First-principles data

| Crystal | Symmetry | Theory | Remark | Result | measured |
|---|---|---|---|---|---|
| monoclinic KIO₃ | P2₁/m, no. 11 | DFT-r2SCAN | - | D_calc 3.66 g cm⁻³; cohesive energy of the solid 3.09 eV per atom | density 3.89 g/cm³ (monoclinic) |
| triclinic Sr₃Ru(CN)₄ | P1, no. 1 | r²SCAN+rVV10 | without LO-TO splitting | highest phonon wavenumber at q = 0 (without LO–TO splitting) 1933 1/cm | - |
| tetragonal Hf₂FeH₂ | I4/mmm, no. 139 | DFT-r2SCAN | - | magnetization M 0.00 μ_B/atom | - |
| hexagonal TiWC₂ | P6₃/mmc, no. 194 | DFT-PBEsol | - | magnetization M 0.00 μ_B/atom | - |